First-principles data

r2SCAN predicts that D8m pentamolybdenum trisilicide(110) surface has a surface energy per unit area of 2.47 J m-2. r2SCAN gives the (312̄) surface of yttrium vanadium manganese carbide (Y₂VMnC₃) [C2/m] a surface energy per unit area of 1.36 J m-2. r2SCAN gives KNdAg₆Sc₃NbO₁₂(112̄0) surface [P312] a surface energy per unit area of 0.68 J m-2. r2SCAN predicts that ordered In₀.₅Al₀.₅N(100) surface [Pna2₁] has a surface energy per unit area of 1.85 J m-2. r2SCAN+rVV10 predicts that ε-indium(II) selenide(101̄3) surface [P6̄m2] has a surface energy per unit area of 0.63 J m-2. r2SCAN gives ordered Cd₀.₅Zn₀.₅S(320) surface [Pna2₁] a surface energy per unit area of 0.46 J m-2. r2SCAN gives the (110) surface of cubic La2O3 [Ia-3] a surface energy per unit area of 0.92 J m-2. r2SCAN gives the (213̄0) surface of Sc-Zn compound ScZn₂ [P6₃/mmc] a surface energy per unit area of 1.50 J m-2. r2SCAN predicts that the (201) surface of vanadium(II) oxide (VO) [C2/m] has a surface energy per unit area of 1.66 J m-2. r2SCAN predicts that the (112) surface of cobalt silicide (Co₃Si₅) [P4̄n2] (remark: perhaps lowered by a distortion) has a surface energy per unit area of 0.75 J m-2. r2SCAN predicts that wurtzite-derived Mg₂SbN₃(001) surface [Cmc2₁] (remark: may be polar) has a surface energy per unit area of 1.68 J m-2. r2SCAN+rVV10 gives the (110) surface of cadmium gallium tin arsenide (CdGa₂SnAs₄) [I4̄2m] a surface energy per unit area of 0.74 J m-2. PBEsol predicts that Zr₆Co₂C₅N(001) surface [Pmmm] has a surface energy per unit area of 1.97 J m-2. r2SCAN predicts that the (010) surface of gadolinium ruthenium oxide (GdRuO₄) [Pca2₁] has a surface energy per unit area of 0.92 J m-2. r2SCAN predicts that the (201) surface of Mn-Co-Ga compound Mn₄CoGa [P4₂/mmc] has a surface energy per unit area of 1.87 J m-2. r2SCAN predicts that the (112̄3) surface of caesium iodate (CsIO₃) [R3m] has a surface energy per unit area of 0.33 J m-2. r2SCAN+rVV10 predicts that the (001) surface of yttrium mercury sulfide (Y₂HgS₄) [I4̄m2] has a surface energy per unit area of 0.75 J m-2. r2SCAN+rVV10 predicts that the (211) surface of sodium cadmium telluride (Na₂CdTe₂) [Ibam] has a surface energy per unit area of 0.37 J m-2. r2SCAN+rVV10 gives the (101̄0) surface of tungstia (WO₃) [P31c] (remark: may be polar) a surface energy per unit area of 2.06 J m-2. r2SCAN+rVV10 gives BaSeS₂(100) surface [P4̄2₁m] a surface energy per unit area of 0.58 J m-2. r2SCAN gives C14 NbFe₂(101̄3) surface a surface energy per unit area of 2.68 J m-2. r2SCAN gives the (001) surface of CsK2LiGe2Si2 [Pnma] a surface energy per unit area of 0.24 J m-2. PBEsol gives the (213̄0) surface of cobalt nickel boride (Co₃Ni₄B₃) [P6₃mc] a surface energy per unit area of 2.85 J m-2. r2SCAN+rVV10 predicts that the (511) surface of Cs6CdBr6Cl2 [Fm-3m] has a surface energy per unit area of 0.20 J m-2. r2SCAN gives the (110) surface of YBiO4 [P2/c] a surface energy per unit area of 1.02 J m-2. r2SCAN+rVV10 gives CdI₂Cl₃(011) surface [P1̄] a surface energy per unit area of 0.19 J m-2. r2SCAN+U gives manganese(II) metasilicate clinopyroxene(011) surface a surface energy per unit area of 1.11 J m-2. r2SCAN gives the (101) surface of lithium tantalum niobium nitride (LiTaNb₂N₄) [Pnnm] a surface energy per unit area of 2.27 J m-2. r2SCAN predicts that the (101) surface of rubidium silver fluoride (RbAg₂F₄) [P2₁/m] has a surface energy per unit area of 0.21 J m-2. r2SCAN predicts that the (112̄0) surface of titanium iron gallium germanide (Ti₃Fe₃GaGe₂) [P6̄2m] has a surface energy per unit area of 2.21 J m-2. r2SCAN gives the (110) surface of Mn-Ni compound MnNi₂ [I4/mmm] a surface energy per unit area of 2.13 J m-2. r2SCAN gives the (111) surface of Ca2Si [Fm-3m] a surface energy per unit area of 0.55 J m-2.